{"compound": "HgZnTe2", "space_group": "R3m", "method": "r2SCAN with spin–orbit coupling", "r2SCAN gap with the coupling [eV]": 0.17}
{"compound": "C6H3N2SBr", "space_group": "P-1", "method": "r2SCAN with spin–orbit coupling", "r2SCAN gap with the coupling [eV]": 2.56}
{"compound": "FrLi2As", "space_group": "Pmmn", "method": "r2SCAN with spin–orbit coupling", "r2SCAN gap with the coupling [eV]": 0.80}
{"compound": "PtRhSbO6", "space_group": "P-31c", "method": "r2SCAN with spin–orbit coupling", "r2SCAN gap with the coupling [eV]": 0.80}
{"compound": "Cs4AuHF2", "space_group": "P2/m", "method": "r2SCAN with spin–orbit coupling", "r2SCAN gap with the coupling [eV]": 2.43}
{"compound": "C3H6N6O", "space_group": "P21/c", "method": "r2SCAN with spin–orbit coupling", "r2SCAN gap with the coupling [eV]": 3.01}
{"compound": "N2O4", "space_group": "P2_1/c", "method": "r2SCAN with spin–orbit coupling", "r2SCAN gap with the coupling [eV]": 2.95}
{"compound": "Na3H2I", "space_group": "Immm", "method": "r2SCAN with spin–orbit coupling", "r2SCAN gap with the coupling [eV]": 4.15}